Relaxed structures from a DFT study of these cases:
- solid Re(C5H4I)(CO)3 (C5H4I has SMILES Ic1cc[cH-]c1); molecular crystal
- gaseous Re(C5H4I)(CO)3 (C5H4I has SMILES Ic1cc[cH-]c1)

They can include metastable forms, forms that only their symmetry keeps from distorting, and reference structures, such as a clean host or a free molecule. Many lattices were held, and may come from another functional.

The crystal (Re(C5H4I)(CO)3), relaxed in rev-vdW-DF2 with the lattice free:
{"group": "P2_12_12_1", "cell": {"a": 7.47, "b": 10.935, "c": 12.024}, "sites": [["C", "4a", 0, 0.1886, 0.5399], ["C", "4a", 0.0027, 0.1249, 0.4363], ["C", "4a", 0.0785, 0.1105, 0.6232], ["C", "4a", 0.0836, 0.0071, 0.4534], ["C", "4a", 0.1298, 0.9996, 0.5689], ["C", "4a", 0.1319, 0.5062, 0.5502], ["C", "4a", 0.153, 0.4146, 0.3406], ["C", "4a", 0.2261, 0.3588, 0.8817], ["H", "4a", 0.0468, 0.66, 0.1426], ["H", "4a", 0.0522, 0.7802, 0.9455], ["H", "4a", 0.0982, 0.1323, 0.7106], ["H", "4a", 0.1097, 0.938, 0.3905], ["I", "4a", 0.2387, 0.1482, 0.1438], ["O", "4a", 0.021, 0.5158, 0.6186], ["O", "4a", 0.0568, 0.3681, 0.2757], ["O", "4a", 0.2455, 0.262, 0.8416], ["Re", "4a", 0.1806, 0.5172, 0.9435]]}

A free molecule (8 C, 4 H, 1 I, 3 O and 1 Re atoms), relaxed in rev-vdW-DF2:
17
pbc="F F F"
H 2.38 -0.832 -0.921
H 0.26 -0.638 -2.586
H 1.458 -1.61 1.523
H -1.977 -1.319 -1.194
O 2.231 2.411 1.274
O -2.041 1.715 2.238
O -0.874 2.873 -1.865
I -1.804 -2.313 2.033
C 1.341 1.787 0.844
C -1.273 1.359 1.434
C -0.56 2.069 -1.078
C 1.341 -1.014 -0.659
C 0.224 -0.916 -1.536
C 0.859 -1.416 0.637
C -0.965 -1.258 -0.804
C -0.556 -1.57 0.533
Re -0.044 0.67 0.128

A free molecule (8 C, 4 H, 1 I, 3 O and 1 Re atoms), relaxed in rev-vdW-DF2:
17
pbc="F F F"
H 0.379 -1.346 2.308
H 2.392 -1.15 0.489
H -1.96 -1.479 0.948
H 1.283 -1.163 -1.982
O 1.57 2.479 2.005
O -2.64 2.198 0.612
O 0.622 2.517 -2.336
I -2.043 -1.629 -2.437
C 0.952 1.835 1.252
C -1.623 1.661 0.403
C 0.375 1.856 -1.403
C 0.266 -1.314 1.227
C 1.33 -1.21 0.266
C -0.967 -1.383 0.514
C 0.749 -1.215 -1.037
C -0.674 -1.337 -0.89
Re -0.011 0.679 0.062

A free molecule (8 C, 4 H, 1 I, 3 O and 1 Re atoms), relaxed in rev-vdW-DF2:
17
pbc="F F F"
H -2.185 -0.527 -1.496
H -0.261 -2.403 -1.151
H -0.967 1.908 -1.547
H 2.143 -1.148 -1.067
O -0.646 -2.4 2.532
O -2.261 1.707 2.077
O 2.113 1.07 2.543
I 2.394 2.209 -1.446
C -0.438 -1.462 1.866
C -1.428 1.049 1.588
C 1.248 0.659 1.873
C -1.12 -0.342 -1.386
C -0.102 -1.329 -1.215
C -0.48 0.946 -1.414
C 1.169 -0.675 -1.151
C 0.924 0.736 -1.283
Re -0.103 0.003 0.677
